| formula | space group | system | theory | remark | surface energy [J/m²] |
|---|---|---|---|---|---|
| Si2O(PO4)2 | P1 | (010) surface | r2SCAN+rVV10 | - | 0.8 |
| hexagonal K2Sc6Te9 | P6_3/mcm, hexagonal | (0001)-oriented surface | r2SCAN+rVV10 | - | 0.3 |
| triclinic Cu8OsSi3Se12 | P1, triclinic | (1-10)-oriented surface | r2SCAN | - | 0.3 |
| hexagonal Pd2Bi | P6_3/mmc, hexagonal | (0001)-oriented surface | r2SCAN+rVV10 | - | 1.0 |
| Sb3Te2S2 | C2/m | (10-1) surface | r2SCAN+rVV10 | - | 0.1 |
| rhombohedral BaCaMgMoO6 | R3, rhombohedral | (10-17)-oriented surface | r2SCAN | - | 1.1 |
| cubic PtBe | P2_13, cubic | (111)-oriented surface | r2SCAN | - | 1.9 |
| monoclinic Hf3NiPt2 | C2/c, monoclinic | (310)-oriented surface, treated as non-magnetic | r2SCAN | - | 1.8 |
| orthorhombic PbCdO3·H2O | Amm2, orthorhombic | (101)-oriented surface | r2SCAN | may be polar | 0.8 |
| rhombohedral CsCuTe | R-3, rhombohedral | (01-12)-oriented surface | r2SCAN | perhaps lowered by a distortion | 0.2 |
| orthorhombic CoCuAl2 | Cmme, orthorhombic | (112)-oriented surface, treated as non-magnetic | r2SCAN | - | 2.0 |
| TiNb2S6 | P63/mcm | (0001) surface | r2SCAN+rVV10 | - | 0.2 |
| tetragonal Nb2Pt3 | I4/mmm, tetragonal | (001)-oriented surface | r2SCAN | - | 1.8 |
| hexagonal Mg4Se3S | P-6m2, hexagonal | (10-13)-oriented surface | r2SCAN+rVV10 | - | 0.8 |
| Hf2N2Te | Immm | (001) surface | r2SCAN | may be polar | 1.4 |
| rhombohedral NaBiS2 (sodium bismuth sulfide) | R-3m, rhombohedral | (10-14)-oriented surface | r2SCAN | - | 0.3 |
| tetragonal BaBe2As2 | I4/mcm, tetragonal | (112)-oriented surface | r2SCAN+rVV10 | - | 0.7 |
| orthorhombic MgRhP | Pnma, orthorhombic | (210)-oriented surface | r2SCAN | - | 1.1 |
| hexagonal TaMoSi2N5 | P-6m2, hexagonal | (0001)-oriented surface | r2SCAN | - | 0.0 |
| cubic Cs8Ta5V3N16 | P-43m, cubic | (110)-oriented surface | r2SCAN | - | 1.7 |
| rhombohedral AlCrO3 | R32, rhombohedral | (0001)-oriented surface | r2SCAN | - | 1.8 |
| cubic CsSiAsTe | P-43m, cubic | (221)-oriented surface | r2SCAN | - | 0.1 |
| hexagonal Sc6Sb2N5 | P6_3/mmc, hexagonal | (0001)-oriented surface | r2SCAN+rVV10 | - | 0.2 |
| hexagonal ScTi2GeN2 | P6_3/mmc, hexagonal | (10-12)-oriented surface | r2SCAN | - | 1.8 |